Simulation summary

Q: What does r2SCAN meta-GGA give for SrYAgTe3 [Cmcm] (on the lattice of BaYAgTe3)?
A: The mean distance to the nearest neighbour is 2.969 Å and the mean distance from the Sr site to its 10 nearest neighbours is 3.690 Å.

Task: estimate the revPBE0 result for rhombohedral BAl6P6As [R3m].
Answer: bulk modulus 91 GPa

Q: What does r²SCAN+D3(BJ) give for cubic MgHe2TiF6 [Fm-3m] (remark: without LO-TO splitting)?
A: The highest zone-center phonon is 679 cm-1.

Q: What does PET-OMat-S (machine-learned potential) give for Ba3SrN4I2 [P1]?
A: The lowest optical phonon at the zone centre (negative if imaginary) is 52.31 cm⁻¹.

Task: estimate the PET-OMat-S (machine-learned potential) result for cubic Lu3YO [Pm-3m] (at 0.5 GPa) (remark: without LO-TO splitting).
Answer: highest zone-center phonon 234 cm-1

Q: What does GGA-PBEsol give for monoclinic NaLa2TaS6 [P2_1/c] (remark: doubtful)?
A: The static dielectric constant is 34.0.

Task: estimate the r2SCAN meta-GGA result for tetragonal Ba2CaLaSb2 [P-4m2] (in the unit cell of Ba2CaScSb2).
Answer: mean distance to the nearest neighbour 3.389 Å and mean distance from the La site to its 8 nearest neighbours 3.362 Å

Task: estimate the HSE06 hybrid DFT result for tetragonal SrCuAsF [P4/nmm] (remark: without LO-TO splitting).
Answer: highest zone-center phonon 284 cm-1

Task: estimate the DFT-LDA result for Rb4HClBr2 [P2/m] (-3% uniaxial strain along [001]).
Answer: volume 32.9 Å³/atom

Task: estimate the GGA-PBEsol result for tetragonal Ba4Zr3O10 [I4/mmm].
Answer: elastic constant C33 249.1 GPa, elastic constant C44 59.45 GPa, Poisson's ratio (Hill average) 0.269, longitudinal speed of sound in a polycrystal 6.210 km/s, transverse speed of sound in a polycrystal 3.491 km/s and elastic Debye temperature 464.6 K

Q: What does PET-OMat-S (machine-learned potential) give for WAs2 [C2/m] (+1% uniaxial strain along [010]) (remark: without LO-TO splitting)?
A: The highest zone-center phonon is 291 cm-1.

Q: What does r2SCAN meta-GGA give for hexagonal TaAl [P-6m2]?
A: The bulk modulus is 165 GPa.

Task: estimate the r2SCAN meta-GGA result for tetragonal Ag4O3 [I4_1/amd].
Answer: volume 16.1 Å³/atom

Q: What does GGA-PBEsol give for RuPb2 [I4/mcm] (remark: without LO-TO splitting)?
A: The highest zone-center phonon is 181 cm-1.

Task: estimate the PET-OMat-S (machine-learned potential) result for monoclinic CaY4Se7 [Cm].
Answer: bulk modulus 58 GPa

Task: estimate the GGA-PBEsol result for orthorhombic BeZn3S2TeSe [Amm2].
Answer: formation energy -0.67 eV/atom